ωB97M-V//r²SCAN+rVV10 run on a-SiO2 slab with 4.1 surface OH per nm², reaction O-H* + HfCp2Cl2 → O-Hf(C5H5)Cl2* + CpH (HfCp2Cl2 = dichlorobis(cyclopentadienyl)hafnium) at a full inhibitor layer of (dimethylamino)trimethylsilane (bound by SiMe3(NMe2) + H* → SiC3H9* + C2H7N; 2.8 per nm²), lateral cell area: 1.45 nm² (remark: not checked against measurements; a spectator ligand has slipped on or left its metal; one patch of a glass that a learned potential made; the slab has a lower form) finished: reaction energy (from the separated reactants to the adsorbed products) = 2.86 eV
r²SCAN-D4/SMD//B3LYP-D4 run on the aqueous cleavage of the Ge-O bond of Ge(OH)3-OSiH3 (a cluster model of SiGe's oxide) by NH3, 3 further explicit waters, etchant at 1 mol/L, associative path (remark: this method missed its lab check) finished: Gibbs energy of the third intermediate relative to the separated reactants (adduct, 25 °C) = 41.7 kJ/mol, Gibbs energy of the product complex relative to the separated reactants (25 °C) = 11.2 kJ/mol
HSE06 ΔSCF on r²SCAN+rVV10 geometries run on clean a-InGaZnO4 slab, surface In atom (bonded to 4 O, and to F of the adsorbate; 1.2 Å below the adsorbate-free surface's top heavy atom) beside reacted ClF3 (split into ClF2 (on In and O) and F (on Zn)), coverage 0.86 × 10¹⁴ cm⁻² (remark: its lab check passed, but had no case like this; one small patch, and a learned potential made the glass; other products may be lower) finished: core-level In 3d5/2 binding-energy shift (relative to the substrate's own line) = 0.78 eV
HISS run on N on O's site in amorphous Ga2O3, at an O site originally bonded to Ga at 1.79 Å, Ga at 1.86 Å, Ga at 1.98 Å, Fermi level at the conduction band minimum, against ½N2 and ½O2 (remark: a learned potential made the glass; not checked against measurements, and a related check on crystals missed; one site in one model) finished: formation energy (charge +1) = 7.61 eV, formation energy (charge -1) = 2.89 eV
HSE06 hybrid DFT run on tetragonal magnesium fluoride, W dopant on a Mg site, atoms exchanged with reservoirs of the pure elements (remark: a hybrid suits this metal reservoir poorly; not checked against measurements) finished: formation energy with Fermi level at valence band top (charge 0) = 9.17 eV, formation energy with Fermi level at valence band top (charge -2) = 27.57 eV
r²SCAN+rVV10 run on clean Si(001)-(2×1) capped with a single atomic layer of Ge, reaction P (adatom) + Ge (top layer) → P (top layer) + Ge (adatom) (an adatom's exchange into the top layer), 2.36 nm² slab cell (remark: not checked against measurements) finished: activation barrier = 0.78 eV, reverse barrier = 1.08 eV
scalar-relativistic r²SCAN run on two-atom system of uncharged Ne and Sb in free space, lowest-energy state found, ratio of the interatomic potential to the unscreened nuclear repulsion (remark: not checked against measurements) finished: screening function (1.1 Å apart) = 0.00845, screening function (1.2 Å apart) = 0.00584, screening function (1.3 Å apart) = 0.00408, screening function (1.4 Å apart) = 0.00290, screening function (1.5 Å apart) = 0.00211, screening function (1.6 Å apart) = 0.00158
PBEsol ΔSCF on r²SCAN+rVV10 geometries run on Si0.5Ge0.5(100), with OH on each dimer's Si and H on its Ge, on alternate sides of the row, C atom (in C2H6In; bonded to 3 H and In; one of 2 alike) of reacted InMe3 (split into C2H6In (on Ge and O) and CH3 (on Si)), coverage 0.82 per nm² (remark: not checked against measurements; one random arrangement of the alloy; other products may be lower) finished: core-level C 1s binding-energy shift (relative to C bonded to 3 H and In in gaseous InMe3) = -1.47 eV
r²SCAN+rVV10 run on Ru(0001) with one hcp-bound O atom per four top-layer Ru atoms (2×2 periodicity), Mo atom (in C6H6Mo; bonded to 6 C, and to O and 3 Ru of the surface) of reacted Mo(C6H6)2 (split into C6H6Mo (on O and Ru) and C6H6 (with no bond to the surface)), coverage 0.99 × 10¹⁴ cm⁻² (remark: other products may be lower) finished: shortest bond length Mo-C = 2.30 Å, longest bond length Mo-C = 2.36 Å, bond length Mo-O (to the surface) = 2.08 Å, shortest bond length Mo-Ru (to the surface) = 2.46 Å, longest bond length Mo-Ru (to the surface) = 2.95 Å, height above the adsorbate-free surface's top heavy atom = 0.9 Å
r2SCAN meta-GGA run on amorphous 2:1:1 indium-gallium-zinc oxide, O atom (bonded to 3 In and 1 Zn; 2.73 Å from the defect) at interstitial H (charge -1; as a hydroxyl; nearest metals In at 2.5 Å, Zn at 2.5 Å, In at 2.6 Å, In at 2.6 Å and Zn at 2.7 Å) (remark: not checked against measurements; a learned potential made the glass; metals trap two of the electrons, and in HSE06 such forms are almost never as stable as charge +1; without the cell's charged background, about 0.2 eV higher per unit of positive charge; with the core hole its sign may differ) finished: initial-state O 1s binding-energy shift (relative to its element's mean in the defect-free film) = 0.00 eV, initial-state O 1s binding-energy shift (relative to the same atom without the defect) = -0.11 eV
transition-state theory on r²SCAN+rVV10 run on 2×1 reconstruction of the clean Si(001) surface, reaction SiH3Cl(g) → SiH2Cl* + H* (dissociative adsorption) at neighbouring atoms of two dimers in one row (bare Si and bare Si), 2.36 nm² slab cell (remark: this method missed its lab check on barriers; the path was followed in a higher electronic state) finished: log10 of the rate of crossing the barrier in s⁻¹ (from the gas at 1 Torr, per free site, 400 °C) = 2.6, log10 of the rate of crossing the barrier in s⁻¹ (from the gas at 1 Torr, per free site, 600 °C) = 2.5, log10 of the rate of crossing the barrier in s⁻¹ (from the gas at 1 Torr, per free site, 800 °C) = 2.5, log10 of the rate of crossing the barrier in s⁻¹ (from the gas at 1 Torr, per free site, 1000 °C) = 2.5, log10 of the rate constant of crossing the barrier in s⁻¹ (from the adsorbed state, 400 °C) = 10.1, log10 of the rate constant of crossing the barrier in s⁻¹ (from the adsorbed state, 600 °C) = 10.7
r2SCAN meta-GGA run on wurtzite AlN in P63mc, O on N's site next to interstitial H, charge 0, atom: O with 4 Al at 1.86 to 2.02 Å, part of the defect finished: Bader charge of O (ground state) = -1.73 e
r2SCAN meta-GGA run on W substituting for Rh at the Σ3 (112)[1-10] symmetric tilt grain boundary in CsCl-type RhAl, substituting on the most compressed Rh site, one solute atom per 0.87 nm² (remark: not checked against measurements) finished: segregation energy from a substitutional site in bulk RhAl (negative if bound) = 0.20 eV
HSE06 on r²SCAN+rVV10 geometries run on Ti-doped polar orthorhombic Hf0.5Zr0.5O2 (Pca2₁) with Ti on 6.25% of cation sites, Hf15Zr15Ti2O64 SQS (one configuration), (111) film strained biaxially by +1%, collective polarization reversal with role reversal of polar and spacer layers (remark: not checked against measurements; may be too low, as this method's own top may lie elsewhere; another path to the same state is lower) finished: switching barrier = 25.8 meV per formula unit
binary-encounter-Bethe (BEB) theory on Hartree-Fock orbitals with an ωB97M-V threshold run on gaseous WO(OH)2, name: dihydroxooxotungsten (remark: not checked against measurements; Hartree-Fock's electronic state may differ from DFT's) finished: peak total electron-impact ionization cross section = 9.29 Å², electron energy at the peak of the ionization cross section = 88 eV
r2SCAN meta-GGA run on monoclinic hafnium oxide, Ir dopant on a Hf site, defect charge of -1 finished: Bader charge of O (one atom 5.3 Å from the defect's centre) = -1.29 e, Bader charge of O (one atom 5.5 Å from the defect's centre) = -1.30 e
HSE06 (partly with r²SCAN force constants) + T-matrix and Boltzmann transport run on zinc-blende GaAs in F-43m, K on Ga's site, charge -2, K relaxed off the site, no free-carrier scattering, 1e20 defects/cm³, 300 K, relaxation-time approximation (remark: the same calculation in r2SCAN missed its lab check on dopants that give free carriers; the defect's scattering is probably a little low; from a small supercell, whose images affect the defect strongly; rough, as an atom is too loosely held to be harmonic) finished: phonon frequency (below which 50% of the heat is carried) = 1.8 THz, phonon mean free path (below which 50% of the heat is carried) = 67 nm
PBE0-D3(BJ)//ωB97X-D3(BJ) run on Cl⁻ production by DEA to gas-phase SbOCl3 with SbOCl2 as the neutral fragment (remark: not checked against measurements) finished: thermochemical threshold energy at 0 K = -0.94 eV
HSE06 hybrid DFT run on tetragonal (P42/nmc) ZrO2 doped with Sn on 3.12% of the cation sites, plus uncompensated vacancies on 3.12% of the O sites, fully relaxed Zr31SnO62 supercell, one special quasi-random structure (remark: not checked against measurements) finished: shortest edge of the pseudocubic cell = 5.079 Å, middle edge of the pseudocubic cell = 5.079 Å, longest edge of the pseudocubic cell = 5.205 Å
r²SCAN on HSE06 geometries run on Si2N2O (disilicon dinitride oxide) in Cmc2_1, No. 36, P dopant on a Si site, charge -2, spin 1/2, about C1 symmetry, nucleus: Si with 1 O at 1.62 Å and 3 N at 1.71 to 1.72 Å, 2.73 Å from the atom with the most spin (remark: this charge is never the stable one) finished: net spin on the atom (in its Voronoi cell) = 0.009 electrons
B2GP-PLYP-D3(BJ)//ωB97X-D3(BJ) run on gaseous GaMe2(OSiH3), name: dimethyl(siloxo)gallium (remark: not checked against measurements) finished: vertical ionization energy = 9.91 eV, adiabatic ionization energy = 9.08 eV, adiabatic electron affinity = 0.22 eV, anion vertical detachment energy = 1.27 eV
r²SCAN+rVV10//rev-vdW-DF2 run on CH2CCHC adsorbed on Co/Si-terminated CoSi(100) (remark: the same calculation in rev-vdW-DF2 missed its lab check; the slab's lower magnetic state isn't used) finished: formation energy (against CH4(g) and H2(g)) = 5.31 eV
r²SCAN+rVV10 on r²SCAN geometries run on bare W(100) surface, one impact of a neutral 25 eV He atom, incident along the normal, on a line that passes 0.53 Å from W at the top and 1.73 Å from W 1.5 Å below the top, slab at 0 K, at the moment of the greatest force on the projectile (remark: not checked against measurements; one trajectory, not a mean) finished: potential energy (relative to the slab at rest and the projectile far away) = 19.08 eV
DFT (PBEsol) run on HfO2:Gd (6.25 cat%) in the monoclinic P21/c phase with compensating V_O on 1.56% of sites, coherent with the (001) plane of the polar phase at -2% biaxial strain, in its own most stable orientation, one SQS supercell (Hf30Gd2O63) (remark: not checked against measurements) finished: shortest edge of the pseudocubic cell = 4.935 Å, middle edge of the pseudocubic cell = 5.142 Å, longest edge of the pseudocubic cell = 5.382 Å
scalar-relativistic r²SCAN run on an isolated pair of neutral H and Rh atoms, lowest electronic state found, positive if the Rh end is positive finished: dipole moment (0.6 Å apart) = 0.67 D, dipole moment (0.7 Å apart) = 0.74 D, dipole moment (0.8 Å apart) = 0.82 D, dipole moment (0.9 Å apart) = 0.94 D, dipole moment (1 Å apart) = 1.08 D, dipole moment (1.1 Å apart) = 1.24 D
ωB97M-V//ωB97X-D3(BJ) run on gas-phase dissociation RuCp(allyl)⁺ → Ru(allyl)⁺ + Cp (remark: not checked against measurements) finished: dissociation energy at 0 K = 4.12 eV
transition-state theory on rev-vdW-DF2//r²SCAN+rVV10 run on bare Mo(110), reaction MoO2Cl2 → MoOCl2* + O* at a full inhibitor layer of 1-hexyne (bound by BuCCH → C6H9* + ½ H2; 5.9 per nm²), less one molecule per cell,, 1.54 nm² cell, gas at 10 Pa (remark: not checked against measurements; from a constrained structure, not a true saddle; other bonds change too; the top may be a constrained point on the way into the layer; with estimated vibrations) finished: log10 of the net rate per site in s⁻¹, ignoring competing reactions (250 °C) = 0.0, log10 of the net rate per site in s⁻¹, ignoring competing reactions (400 °C) = -0.1, log10 of the net rate per site in s⁻¹, ignoring competing reactions (550 °C) = -0.1
r²SCAN-D4//PBE0-D3(BJ) run on gas-phase reaction Sb(NEt2)3 → SbH(NEt2)2 + EtN=CHMe (remark: not checked against measurements) finished: reaction enthalpy at 298 K = 87.5 kJ/mol
B3LYP-D4/C-PCM run on intermediate in the aqueous cleavage of the Sn-O bond of Sn(CH3)(OH)2-OSn(OH)2CH3 (a cluster model of a tin-oxo resist) by HBr, 3 further explicit waters, etchant at 1 mol/L, its parts already together, a path on which the metal first binds the new group; at this point: with the bond whole and a new group other than water on the metal finished: Sn-O distance (bond to the leaving group) = 2.172 Å, Sn-Br distance (new bond) = 2.705 Å, angle between the new bond and the bond to the leaving group = 167 degrees
ωB97M-V//ωB97X-D3(BJ) run on gas-phase dissociation GeF4(NHMe2)⁺ (in loosely held pieces) → GeF3(NHMe2)⁺ + F (remark: not checked against measurements) finished: dissociation energy at 0 K = 2.87 eV
transition-state theory on rev-vdW-DF2//r²SCAN+rVV10 (no better than guessing on published processes) run on uncovered W(110) vs. NH2/NH-terminated amorphous Si3N4 (4.3 and 4.3 per nm² respectively), initial uptake of HfI4 after the inhibitor acetylacetone (enol) (100 Pa; a full layer wherever it stays), precursor pressure of 10 Pa (remark: this method missed its lab check on sticking probabilities; first steps on ideal surfaces, not a film's selectivity; one patch of a glass that a learned potential made; the limits are for a further step that takes 1 s or no time; the slab has a lower form; this approach missed its lab check on selectivity; uptake on Si3N4 may be too high) finished: lower limit of log10 of the uptake rate on W(110) over that on Si3N4 (350 °C) = -17.6, upper limit of log10 of the uptake rate on W(110) over that on Si3N4 (350 °C) = -15.3
LAK run on V_N in a TiN(001)/m-ZrO2(010)/TiN(001) stack, outermost electrode layer at interface 1, site coordinated by 5 Ti, 9.2×10¹³ cm⁻² (remark: one site in one model; the oxide holds a little charge at the Fermi level; only its sign was checked against measurements) finished: shift of the electron barrier (positive if the effective work function rises) = -0.06 eV